DFT results

Y₂Cu₂S₅ (space group #84); PBEsol; lowest zone-centre optic mode frequency (negative when imaginary): 37.27 cm⁻¹
CrMo₃C₂N₂ (space group #156); PBEsol; lowest zone-centre optic mode frequency (negative when imaginary): 138.0 cm⁻¹
Na₄LiI₅ (space group #166); SevenNet-0 (machine-learned potential); lowest zone-centre optic mode frequency (negative when imaginary): 17.20 cm⁻¹
B₆NAs₅ (space group #25); GFN1-xTB (tight binding); lowest zone-centre optic mode frequency (negative when imaginary): -247.5 cm⁻¹
Pd₄AuCuSn₂ (space group #47), ε_biax = -3% in the (001) plane; PET-OMat-S (machine-learned potential); lowest zone-centre optic mode frequency (negative when imaginary): 47.32 cm⁻¹
Sc2ZnAl (space group P4/mmm); GAM; lowest zone-centre optic mode frequency (negative when imaginary): 168.2 cm⁻¹
MgCdZn2Se4 (space group I-42m); PBEsol; lowest zone-centre optic mode frequency (negative when imaginary): 54.96 cm⁻¹
ScAg2Zn (space group Fm-3m); PET-MAD-S 1.6 (machine-learned potential); lowest zone-centre optic mode frequency (negative when imaginary): 102.8 cm⁻¹